DFT results

When a Zn atom (bonded to 4 O; 3.36 Å from the defect) at an O vacancy (charge +2; the missing O was bonded to 1 In and 2 Ga; nearest metals In at 2.1 Å, Ga at 2.6 Å, Ga at 2.6 Å, In at 3.3 Å and Zn at 3.4 Å) in amorphous InGaZnO4 of low density (5.53 g/cm³) is calculated with r²SCAN (remark: not checked against measurements; a learned potential made the glass; without the cell's charged background, about 0.2 eV higher per unit of positive charge; with the core hole its sign may differ), the initial-state Zn 1s binding energy relative to the average for zinc in the defect-free film is -0.17 eV and the initial-state Zn 1s core-level shift (CLS) from the same atom's binding energy in the pristine structure is -0.14 eV.